Computed values

MgCd2Se2S (space group Cmc21) was studied in r2SCAN and r2SCAN+rVV10, where its max. polar LO freq. equals 373 cm⁻¹.

Within r2SCAN+U and HSE06, PtNiLa2O6 (space group P21/c, monoclinic) is found to have a max. polar LO freq. of 653 cm⁻¹.

Within r2SCAN and r2SCAN+rVV10, AlYSe3 (space group Pm, monoclinic) is found to have a max. polar LO freq. of 426 cm⁻¹.

Hf2BaO5 (space group C2/m, monoclinic) was studied in r2SCAN meta-GGA, where its max. polar LO freq. equals 818 cm⁻¹.

Eu3RbF10 (space group Fm-3m, cubic) was studied in r2SCAN and HSE06, where its max. polar LO freq. equals 518 cm⁻¹.

Within r2SCAN meta-GGA, Sn2Be2AsP3 (space group C2, monoclinic) is found to have a max. polar LO freq. of 581 cm⁻¹.

Cu3PO4 (copper(I) phosphate) (space group P-3m1, trigonal) was studied in r2SCAN meta-GGA, where its max. polar LO freq. equals 1084 cm⁻¹.

SnGa4S7 (space group Pc, monoclinic) was studied in r2SCAN meta-GGA, where its max. polar LO freq. equals 408 cm⁻¹.

SnBa2Sb2 (space group Cmc21, orthorhombic) was studied in r2SCAN and r2SCAN+rVV10, where its max. polar LO freq. equals 169 cm⁻¹.

Within r2SCAN and HSE06, PdAgBaF6 (space group P1, triclinic) is found to have a max. polar LO freq. of 573 cm⁻¹.

Within r2SCAN meta-GGA, GaYTeO6 (space group P-31c, trigonal) is found to have a max. polar LO freq. of 752 cm⁻¹.

Within r2SCAN meta-GGA, Li2AlO4B (space group P21/c, monoclinic) is found to have a max. polar LO freq. of 1473 cm⁻¹.